Simulation summary

When NeY4Hf4N7 in R3m, no. 160 (spin-unpolarized) is calculated with r2SCAN, the E_f is -1.40 eV/atom.
When MoScO4 in Pbcn, no. 60 is calculated with r2SCAN, the equilibrium crystal shape (ECS) elongation is 1.19, the degree of flatness of the equilibrium particle shape is 1.09, the surface area fraction of the dominant form on the equilibrium crystal shape is 49 %, the mean surface energy of the equilibrium morphology is 1.019 J/m2, the nanoparticle formation energy (size 5 nm) is -2.713 eV/atom and the ECS sphericity is 0.93.